DFT results

Formula  Theory  Result  lab value
Cmc2₁ Cs₂Se₃(110)/Fd3̄m Ge(111)  r2SCAN+rVV10 with HSE06 band edges  E_v(Cs₂Se₃) - E_v(Ge) -1.24 eV; E_c(Cs₂Se₃) - E_c(Ge) -0.278 eV  -
R-3m MgCN2(01-12) on P4/nmm AgLaOS(001), fit 2  r2SCAN+rVV10 with HSE06 band edges  E_v(MgCN₂) - E_v(AgLaOS) -1.37 eV; E_c(MgCN₂) - E_c(AgLaOS) 1.26 eV  -
Pmc2₁ AlGaN₂(010) [wurtzite (10-10)]/P3̄m1 CaZn₂P₂(101̄1)  r2SCAN+rVV10 with HSE06 band edges  E_v(AlGaN₂) - E_v(CaZn₂P₂) -1.99 eV; E_c(AlGaN₂) - E_c(CaZn₂P₂) 0.903 eV  -
F4̄3m CdS(110)/I4̄2d CuInSe₂(110)  r2SCAN+rVV10 with HSE06 band edges  E_v(CdS) - E_v(CuInSe₂) -1.12 eV; E_c(CdS) - E_c(CuInSe₂) 0.245 eV  the interface of CdS with CuInSe2: valence band offset = 0.8 eV (CuInSe2's edge is the higher, film, Cu-poor polycrystalline CuInSe2, chemical-bath CdS, S/Se intermixed interface, photoelectron spectroscopy); the interface of CdS with CuInSe2 (chalcopyrite): conduction band offset = 0.7 eV (in size, single crystal, (011) face, 298 K, CdS deposited at room temperature, non-reactive interface, photoelectron spectroscopy)
P3̄m1 Ba₅Nb₄O₁₅(0001)/P6₃/mmc WSe₂(0001)  r2SCAN+rVV10 with HSE06 band edges  E_v(Ba₅Nb₄O₁₅) - E_v(WSe₂) -1.19 eV; E_c(Ba₅Nb₄O₁₅) - E_c(WSe₂) 1.50 eV  -
F-43m GaN(110) on Fddd Ag2SO4(011)  r2SCAN+rVV10 with HSE06 band edges  E_v(GaN) - E_v(Ag₂SO₄) 1.04 eV; E_c(GaN) - E_c(Ag₂SO₄) 0.878 eV  -
P6₃mc InN(101̄0)/Fm3̄m NaBr(100), lattice match 3  r2SCAN+rVV10 with HSE06 band edges  E_v(InN) - E_v(NaBr) 1.49 eV; E_c(InN) - E_c(NaBr) -3.16 eV  -
P3̄m1 Ba₃MgNb₂O₉(011̄1)/Pm3̄m SrTiO₃(100)  r2SCAN+rVV10 with HSE06 band edges  E_v(Ba₃MgNb₂O₉) - E_v(SrTiO₃) -0.418 eV; E_c(Ba₃MgNb₂O₉) - E_c(SrTiO₃) 0.505 eV  -